At the HSE06+D3(BJ) level, sodium hydrogen selenide (NaHSe) (Ama2) (remark: doubtful: it includes the strain energy of another functional's geometry) shows an enthalpy of formation of -0.67 eV per atom. When NaHSe (phase not stated) is measured, the formation enthalpy is -27.8 kcal/mol, or -0.402 eV/atom (298 K).
At the LDA level, L12 TiPt3 (Pm-3m) (-0.5% uniaxial strain along [001]) shows an average band velocity magnitude at EF of 2.346 10⁵ m/s.